With r2SCAN, we obtain for K₂Hf(BO₃)₂ in P-3m1 a net spin moment of 0.00 μ_B/atom.
Calculations on Nb₂BeGe₂ in P4/mbm with r2SCAN yield a net spin moment of 0.00 μ_B/atom.
With r2SCAN+rVV10, we obtain for Li₂Be₃Te₄ in P-4m2 a net spin moment of 0.00 μ_B/atom.
With r2SCAN+rVV10, we obtain for TmAg₂AsS₄ in P1 (remark: 4f moments left out) a net spin moment of 0.00 μ_B/atom.
Calculations on TlTaCl6 in C2/c with r2SCAN+rVV10 yield a net spin moment of 0.00 μ_B/atom.
Calculations on VCo₂B in Pnma with r2SCAN yield a net spin moment of 0.00 μ_B/atom.
Calculations on Li₂CuBr₂Cl in P3m1 with r2SCAN+rVV10 yield a net spin moment of 0.00 μ_B/atom.
Calculations on ZrIBr in P-3m1 with r2SCAN+rVV10 yield a net spin moment of 0.00 μ_B/atom.
With r2SCAN, we obtain for V₂CP MAX phase in P6₃/mmc a net spin moment of 0.00 μ_B/atom.
With r2SCAN+rVV10, we obtain for RbMgPSe4 in I222 a net spin moment of 0.00 μ_B/atom.
Calculations on AgOsO₂Cl₂ in Amm2 with r2SCAN yield a net spin moment of 0.00 μ_B/atom.
Calculations on calcite-type ScBO₃ with r2SCAN+rVV10 yield a net spin moment of 0.00 μ_B/atom.